rev-vdW-DF2 on r²SCAN+rVV10 geometries run on hydrogenated amorphous SiCN with 39 atomic percent hydrogen (simulated as Si36N22C28H54), reaction Si-H + NH3 → Si-NH2 + H2 of one molecule with one Si-H bond, single representative site, d(Si–H) = 1.49 Å, attacked Si coordination: 2 H + 2 C, leaving H coordination: 1 Si (remark: barely checked against measurements; the glass is a bond-switching model; probably about 0.2 eV too low, to judge by coupled cluster on molecules; includes a lasting rearrangement of the glass) finished: ETS (vs. free gas + empty glass) = 1.79 eV
HSE06-D3(BJ)//r²SCAN+rVV10 run on non-crystalline Al2O3 with 7.2 surface OH groups per square nanometer, reaction O-H* + MoCl5 → O-MoCl4* + HCl, slab cell with a surface area of 1.11 nm² (remark: r2SCAN+rVV10 missed its lab check on barriers; a higher saddle may lie on the way; one patch of a glass that a learned potential made; other bonds change too; the slab has a lower form) finished: transition-state energy referenced to the reactants at infinite separation = -1.45 eV
ωB97M-V//r²SCAN+rVV10 run on amorphous HfO2 with 6.7 OH per nm², reaction [C5H7O2]* + HfCp(NMe2)3 → NMe2* + [C5H7O2]Hf(C5H5)(NMe2)2* (HfCp(NMe2)3 = (cyclopentadienyl)tris(dimethylamido)hafnium) at a full inhibitor layer of acetylacetone (enol) (bound by Hacac + OH* → C5H7O2* + H2O; 3.3 per nm²), 1.19 nm² cell (remark: not checked against measurements; a higher saddle may lie on the way; from a constrained structure, not a true saddle; one patch of a glass that a learned potential made) finished: transition-state energy referenced to the reactants at infinite separation = 1.21 eV, surface reaction barrier starting from the adsorbed state = 2.09 eV
r²SCAN+rVV10 run on phosphorus-doped oxide (PSG) with 1 P per 8 Si (Si32P4O74 cell), reaction Si-O + HCl → Si-Cl + H-O of one molecule with one Si-O bond, at one Si–O–Si linkage of 137°, 1.63 Å breaking bond selected for a low-energy final state, target Si bonded to 4 O, leaving O to 2 Si (remark: barely checked against measurements; the glass is a bond-switching model; probably about 0.2 eV too low, to judge by coupled cluster on molecules) finished: ETS (vs. free gas + empty glass) = 2.19 eV
rev-vdW-DF2 on r²SCAN+rVV10 geometries run on vitreous MgSiO3, reaction Si-O + H2O → Si-OH + H-O of one molecule with one Si-O bond, at a representative 1.62 Å Si–O bond, with the attacked Si coordinated by 4 O, and the leaving O by 1 Si and 2 Mg at 98° and 130° to that bond (remark: barely checked against measurements; a learned potential made the glass; other bonds change too; probably about 0.2 eV too low, to judge by coupled cluster on molecules; the search is unsure in glasses with a metal; the attacked bond doesn't fully break) finished: ETS (vs. free gas + empty glass) = 1.82 eV
r²SCAN+rVV10 run on clean (111) surface of copper, reaction HfCl4 → HfCl3* + Cl* at a full inhibitor layer of acetic acid (bound by AcOH → C2H3O2* + ½ H2; 6.7 per nm²), slab cell with a surface area of 1.48 nm² (remark: not checked against measurements; from a constrained structure, not a true saddle; the inhibitors move aside, over an unknown barrier; the top may be a constrained point on the way into the layer) finished: transition-state energy referenced to the reactants at infinite separation = -0.61 eV, change in transition-state energy on inhibition, inhibited minus uninhibited, most favourable site on each surface = 0.50 eV
r²SCAN+rVV10 run on vitreous Si2N2O, reaction Si-N + H2O → Si-OH + H-N of one molecule with one Si-N bond, one representative bond, length 1.75 Å, reacting Si center with 1 O and 3 N neighbors, departing N with 3 Si at 87° and 134° relative to the bond (remark: barely checked against measurements; a learned potential made the glass; probably about 0.2 eV too low, to judge by coupled cluster on molecules; the attacked bond doesn't fully break) finished: ETS (vs. free gas + empty glass) = 2.46 eV
r²SCAN on r²SCAN+rVV10 geometries run on hydrogenated amorphous silicon, with 10% H (modelled as H12Si108), reaction Si-H + H2O → Si-OH + H2 of one molecule with one Si-H bond, at one 1.5 Å bond picked for a low transition state, with the attacked Si bonded to H at 1.50, Si at 2.32, Si at 2.37 and Si at 2.38 Å, and the leaving H to 1 Si (remark: barely checked against measurements; a learned potential made the glass; other bonds change too; some cells of the glass have a lower form; probably about 0.2 eV too low, to judge by coupled cluster on molecules) finished: ETS (vs. free gas + empty glass) = 1.62 eV
r²SCAN on r²SCAN+rVV10 geometries run on hydrogen-free silicon oxycarbide glass with 9 atomic percent carbon (simulated as Si42C10O64), reaction Si-C + H2O → Si-OH + H-C of one molecule with one Si-C bond, at one 1.98 Å bond picked for a low product, with the attacked Si bonded to 3 O and 1 C, and the leaving C to 4 Si at angles of 108°, 108° and 120° to the bond (remark: barely checked against measurements; the glass is a bond-switching model; probably about 0.2 eV too low, to judge by coupled cluster on molecules; the highest of 3 saddles; a higher saddle may lie on the way) finished: ETS (vs. free gas + empty glass) = 0.74 eV
rev-vdW-DF2//r²SCAN+rVV10 run on clean (110) surface of molybdenum, reaction [C5HF6O2]* + Mo(CO)6 → [C5HF6O2]Mo(CO)5* + CO at a full inhibitor layer of hexafluoroacetylacetone (enol) (bound by Hhfac → C5HO2F6* + ½ H2; 2.6 per nm²), slab cell with a surface area of 1.54 nm² (remark: not checked against measurements; a higher saddle may lie on the way; an unconfirmed saddle) finished: transition-state energy referenced to the reactants at infinite separation = 3.17 eV, surface reaction barrier starting from the adsorbed state = 3.49 eV
optB88-vdW//r²SCAN+rVV10 run on methylated a-SiO2 representing SiOCH, with surface densities of 2.8 nm⁻² for Si-CH3 and 1.4 nm⁻² for OH, reaction O-[C3H9Si]* + RuCp2 → O-Ru(C5H5)* + [C3H9Si]C5H5 (RuCp2 = bis(cyclopentadienyl)ruthenium) at a full inhibitor layer of (dimethylamino)trimethylsilane (bound by SiMe3(NMe2) + H* → SiC3H9* + C2H7N; 0.7 per nm²), slab cell with a surface area of 1.45 nm² (remark: not checked against measurements; a higher saddle may lie on the way; from a constrained structure, not a true saddle; one patch of a glass that a learned potential made; the slab may have a lower form) finished: transition-state energy referenced to the reactants at infinite separation = 2.69 eV, surface reaction barrier starting from the adsorbed state = 3.48 eV
rev-vdW-DF2 on r²SCAN+rVV10 geometries run on vitreous Si3N4, reaction Si-N + H2S → Si-SH + H-N of one molecule with one Si-N bond, scission of a representative 1.81 Å bond, with 4 N around the attacked silicon and 3 Si around the leaving nitrogen, whose other bonds lie 114° and 125° from it (remark: barely checked against measurements; a learned potential made the glass; other bonds change too; probably about 0.2 eV too low, to judge by coupled cluster on molecules; the highest of 2 saddles; a higher saddle may lie on the way) finished: ETS (vs. free gas + empty glass) = 4.74 eV